Computed values

r²SCAN run on Pt9Mn2Nb [P4/mmm, No. 123] finished: site moments (Nb) = 0.03 μB, site moments (Mn) = 4.16 μB
r²SCAN run on Ir3WV [P-1, No. 2] finished: permittivity at 633 nm (ε1) = 2.5, permittivity at 633 nm (ε2) = 39
r²SCAN run on V2ZnGa [P4/mmm] finished: resistivity times mean free path along worst axis = 17.9 ×10⁻¹⁶ Ω m²
r2SCAN + spin-orbit coupling run on CuRbSe4 [P2_12_12_1, No. 19] finished: r2SCAN gap with the coupling = 1.19 eV
r²SCAN run on IrTi8Si2 [C2/m, No. 12] finished: volume = 16.0 Å³/atom
r2SCAN+rVV10 run on ZnHfBaAs3 [P2_1/m, No. 11] finished: wavelength (dip in reflectance) = 480 nm, reflectance (dip in reflectance) = 31 %
r²SCAN run on Ta2Ba2O7 [C2/m, No. 12] finished: elastic constant (C11) = 85.1 GPa, elastic constant (C12) = 40.5 GPa, elastic constant (C13) = 49.4 GPa, elastic constant (C22) = 67.1 GPa, elastic constant (C23) = 49.8 GPa, elastic constant (C33) = 67.8 GPa
r²SCAN run on InZn3Au4Y2 [P-4m2, No. 115] finished: plasma frequency = 5.60 eV, rms Fermi velocity = 7.08 ×10⁵ m/s, resistivity times mean free path = 11.5 ×10⁻¹⁶ Ω m², lowest plasma frequency = 4.30 eV, highest plasma frequency = 6.14 eV, resistivity times mean free path along best axis = 9.63 ×10⁻¹⁶ Ω m²
r²SCAN run on InPtTeO6 [P4_2nm, No. 102] finished: mean Bader basin volume (Pt) = 13.2 Å³, mean Bader basin volume (In) = 11.5 Å³, mean Bader basin volume (Te) = 10.8 Å³, mean Bader basin volume (O) = 12.4 Å³
r²SCAN run on InPdMg2 [P6_3/mmc, No. 194] finished: nearest neighbours (Pd–In) = 2.68 Å, nearest neighbours (Mg–Pd) = 2.78 Å
r²SCAN run on Ga2Pt3Pd2 [C2/m, No. 12] finished: interband ε2 (0.5 eV) = 57, interband ε2 (0.75 eV) = 47, interband ε2 (1 eV) = 32, interband ε2 (1.25 eV) = 27, interband ε2 (1.5 eV) = 27, interband ε2 (2 eV) = 21
r²SCAN run on Pd2RhCoLa8 [P2/m, No. 10] finished: volume = 31.5 Å³/atom
r²SCAN run on Pt4YSr2Ge3 [P-4m2, No. 115] finished: calculated band gap = 0.00 eV
r2SCAN+U run on NiK2Cl3F [Immm, No. 71] finished: electron density of states mass = 10 m_e, effective density of conduction states at 300 K = 8.3e+20 per cm³, distance to the next conduction band of its spin = 0.41 eV, hole mass = 2.4 m_e, hole density of states mass = 3.0 m_e, effective density of valence states at 300 K = 1.3e+20 per cm³
r2SCAN+rVV10 run on NpLa2Cs3S6 [C2/m, No. 12] finished: nearest neighbours (Np–S) = 2.85 Å, nearest neighbours (La–S) = 2.91 Å, nearest neighbours (Cs–S) = 3.50 Å
r2SCAN+rVV10 run on InAs2Se6 [C2/c, No. 15] finished: elastic constant (C44) = 4.4 GPa, elastic constant (C55) = 11.0 GPa, elastic constant (C66) = 16.1 GPa, elastic constant (C15) = 14.4 GPa, elastic constant (C25) = 5.5 GPa, elastic constant (C35) = 6.9 GPa